Calculated properties

Within mBEEF, Ca2Ir4ZnGa3 [P-4m2] is found to have a density of states N(E) averaged over approximately E_F ± 0.4 eV of 0.375 states/eV per atom. A Zr dopant on a Hf site (12-fold site) in Hf6VAs2 [P31m] (1 in 18) was studied in r2SCAN+SOC, where its density of states N(E) averaged over approximately E_F ± 0.4 eV equals 0.716 states/eV per atom. Within HSEsol, a neutral In vacancy (site 5 of 5) in Ca3MgIn12 [P4/mmm] (32-atom cell) is found to have a density of states N(E) averaged over approximately E_F ± 0.4 eV of 0.451 states/eV per atom. Within r2SCAN, Cu substituting for Co in CoNi [R-3m] (25% Cu) is found to have a density of states N(E) averaged over approximately E_F ± 0.4 eV of 0.969 states/eV per atom, a spin polarisation near the Fermi level of -70.84 %, a total spin magnetic moment of the cell of 8.272 Bohr magnetons and a largest single-site spin moment (m_max) of 1.950 Bohr magnetons. La6Cu3Zn10In2Ga9 [P2] (far pair) was studied in r2SCAN (remark: doubtful: the average over energy may be far from the value at the Fermi level itself, and can even change the other way), where its density of states N(E) averaged over approximately E_F ± 0.4 eV equals 0.370 states/eV per atom. Within HSE06, Ni substituting for Rh in Sr2Rh2Ga3 [C2/m] (1 in 8) (remark: doubtful: the cells may differ in a second way, such as a distortion that only some of them made, so their differences needn't come from the stated change) is found to have a density of states N(E) averaged over approximately E_F ± 0.4 eV of 0.330 states/eV per atom. A Cl dopant on an O site in Y3O [R-3c] (1 in 8) was studied in HSE06, where its density of states N(E) averaged over approximately E_F ± 0.4 eV equals 0.799 states/eV per atom. Within PBEsol, a neutral Ti vacancy (site 2 of 2) in Ti3Rh2NiGaAl2 [Amm2] (27-atom cell) is found to have a density of states N(E) averaged over approximately E_F ± 0.4 eV of 0.676 states/eV per atom. Within rMS-RPBEl, a neutral H interstitial in Hf3GaN [Cmcm] (30-atom cell) is found to have a density of states N(E) averaged over approximately E_F ± 0.4 eV of 0.477 states/eV per atom. Co2AlSi2 [P-3m1] was studied in r2SCAN+SOC, where its density of states N(E) averaged over approximately E_F ± 0.4 eV equals 0.336 states/eV per atom. A Hf dopant on a Sc site in ScTaCr4 [F-43m] (1 in 4) was studied in WC, where its density of states N(E) averaged over approximately E_F ± 0.4 eV equals 0.662 states/eV per atom. A Sb dopant on a W site (site 2 of 2) in Nb2W2S7Te [P3m1] (1 in 6) was studied in HSE06+D3(BJ) (remark: doubtful: the cells may differ in a second way, such as a distortion that only some of them made, so their differences needn't come from the stated change), where its density of states N(E) averaged over approximately E_F ± 0.4 eV equals 0.400 states/eV per atom. A neutral C interstitial defect in VCrPd6 [P4/mmm] (32-atom cell) was studied in HSE06, where its density of states N(E) averaged over approximately E_F ± 0.4 eV equals 0.526 states/eV per atom, its spin polarisation near the Fermi level equals 21.91 %, its total spin magnetic moment of the cell equals 20.83 Bohr magnetons and its largest single-site spin moment (m_max) equals 3.564 Bohr magnetons. Within PBEsol, a Pt dopant on an Au site (3-fold site) in Sr3Au4Al2 [C2/m] (1 in 12) is found to have a density of states N(E) averaged over approximately E_F ± 0.4 eV of 0.554 states/eV per atom. Within r2SCAN+SOC, a neutral Pt vacancy (site 4 of 4) in Ca3LaPt8 [P1] (36-atom cell) is found to have a density of states N(E) averaged over approximately E_F ± 0.4 eV of 0.561 states/eV per atom. Ni substituting for Fe in ScCoFeGe2 [I-4m2] (1 in 5) was studied in r2SCAN, where its density of states N(E) averaged over approximately E_F ± 0.4 eV equals 0.604 states/eV per atom. Within r2SCAN, a neutral Hf vacancy in HfCoSi [P4/nmm] (24-atom cell) is found to have a density of states N(E) averaged over approximately E_F ± 0.4 eV of 0.572 states/eV per atom. Within optB88-vdW, D022 TiAl3 [I4/mmm] is found to have a density of states N(E) averaged over approximately E_F ± 0.4 eV of 0.467 states/eV per atom. Within r2SCAN, Au6Sn2Bi [C2/c] is found to have a density of states N(E) averaged over approximately E_F ± 0.4 eV of 0.346 states/eV per atom. Within r2SCAN, a N dopant on an O site (site 2 of 4) in Ba3ZrTa2O9 [P4/mmm] (1 in 18) is found to have a density of states N(E) averaged over approximately E_F ± 0.4 eV of 0.185 states/eV per atom. Within HSE06, a Hf dopant on a Mg site (11-fold site) in beta′-Mg9Si5 (1 in 18) is found to have a density of states N(E) averaged over approximately E_F ± 0.4 eV of 0.212 states/eV per atom. A Mg dopant on a Co site in Co2ZrSi2 [I4/mmm] (1 in 10) was studied in r2SCAN+rVV10, where its density of states N(E) averaged over approximately E_F ± 0.4 eV equals 0.515 states/eV per atom. A Sn dopant on a Bi site in CsKPb2Bi2 [Cm] (1 in 12) was studied in HSE06, where its density of states N(E) averaged over approximately E_F ± 0.4 eV equals 0.135 states/eV per atom. A neutral N interstitial defect in LaPt4Zn [F-43m] (24-atom cell) was studied in r2SCAN+SOC, where its density of states N(E) averaged over approximately E_F ± 0.4 eV equals 0.430 states/eV per atom. Within GFN1-xTB (tight binding), an I dopant on a Se site (4-fold site) in Ti3Se4 [P6_3/m] (1 in 16) is found to have a density of states N(E) averaged over approximately E_F ± 0.4 eV of 2.911 states/eV per atom. A neutral Y-on-Sc antisite in YScRhPt [P4mm] (32-atom cell) was studied in BEEF-vdW, where its density of states N(E) averaged over approximately E_F ± 0.4 eV equals 0.576 states/eV per atom. Within r2SCAN, a Zr dopant on an Y site in YPtCuGa2 [P4/nmm] (1 in 6) is found to have a density of states N(E) averaged over approximately E_F ± 0.4 eV of 0.489 states/eV per atom. LaNi3Zn2 [Cmcm] was studied in WC, where its density of states N(E) averaged over approximately E_F ± 0.4 eV equals 0.768 states/eV per atom. In substituting for Al in NpPd5Al2 [I4/mmm] (25% In) was studied in LDA (remark: not the ground state), where its density of states N(E) averaged over approximately E_F ± 0.4 eV equals 1.239 states/eV per atom, its spin polarisation near the Fermi level equals 79.18 %, its total spin magnetic moment of the cell equals 6.915 Bohr magnetons and its largest single-site spin moment (m_max) equals 3.238 Bohr magnetons. Within r2SCAN+rVV10, Mg4AuCu [I422] is found to have a density of states N(E) averaged over approximately E_F ± 0.4 eV of 0.338 states/eV per atom. A neutral Ni vacancy in CaPdNiAl5 [Imm2] (32-atom cell) was studied in r2SCAN-L, where its density of states N(E) averaged over approximately E_F ± 0.4 eV equals 0.358 states/eV per atom. ZrTiSe4 [P2/m] was studied in r2SCAN+rVV10, where its density of states N(E) averaged over approximately E_F ± 0.4 eV equals 0.180 states/eV per atom.